Within DFT (r2SCAN), LaNiIn [P-62m] is found to have a reflectance dip wavelength of 520 nm and a reflectance R(λ_dip) of 51 %.
GaCr2V3 [P4/mmm, tetragonal] was studied in DFT (r2SCAN), where its reflectance dip wavelength equals 630 nm and its reflectance R(λ_dip) equals 52 %.
Within DFT (r2SCAN), Zn12Ni5Ca2 [R-3m, rhombohedral] is found to have a reflectance dip wavelength of 480 nm and a reflectance R(λ_dip) of 53 %.
Within r2SCAN+rVV10, SrRhGe [P4/nmm] is found to have a reflectance dip wavelength of 470 nm and a reflectance R(λ_dip) of 31 %.
Nb7Ti [I4/mmm, tetragonal] was studied in DFT (r2SCAN), where its reflectance dip wavelength equals 580 nm and its reflectance R(λ_dip) equals 51 %.
NiCo4Cr [P4/mmm, tetragonal] was studied in DFT (r2SCAN), where its reflectance dip wavelength equals 520 nm and its reflectance R(λ_dip) equals 62 %.
Within DFT (r2SCAN), Ba2Ca6Rh [Fm-3m] is found to have a reflectance dip wavelength of 660 nm and a reflectance R(λ_dip) of 50 %.
Within DFT (r2SCAN), SrLa3Pd8 [R3m] is found to have a reflectance dip wavelength of 510 nm and a reflectance R(λ_dip) of 48 %.